First-principles data

## single O vacancy near where noncrystalline Al₂O₃ meets the (112̄0) face of ZnO, distance from interface 2 into ZnO = 5.6 Å, 4 bonds to Zn
r2SCAN results
remark: one site in one model; a metastable level in HSE06; the same calculation in HSE06 missed its lab check
transition level above valence band of ZnO (+2/+1): 0.97 eV
transition level above valence band of ZnO (+1/0): 0.38 eV